DFT (PBEsol) gives Cu4Ru [I4/mmm, no. 139] a resistivity ρ at 300 K of 11.7 μΩ-cm. DFT (PBEsol) gives HfScZr2 [P4/mmm, no. 123] a resistivity ρ at 300 K of 46.3 μΩ-cm. DFT (r2SCAN) predicts that AgY5 [P4/mmm, no. 123] has a resistivity ρ at 300 K of 97.4 μΩ-cm. DFT (PBEsol) predicts that HfTi3 [P4/mmm, no. 123] (remark: doubtful) has a resistivity ρ at 300 K of 45.6 μΩ-cm. DFT (r2SCAN) gives Ni2CuSn [I-4m2] a resistivity ρ at 300 K of 8.7 μΩ-cm. DFT (r2SCAN) gives AlC2W2Zr [P63/mmc, no. 194] a resistivity ρ at 300 K of 86.4 μΩ-cm. DFT (PBEsol) predicts that Mo6ZnSi [Pm-3] has a resistivity ρ at 300 K of 21.8 μΩ-cm. DFT (r2SCAN) predicts that AgAl5 [P4/mmm, no. 123] has a resistivity ρ at 300 K of 4.7 μΩ-cm.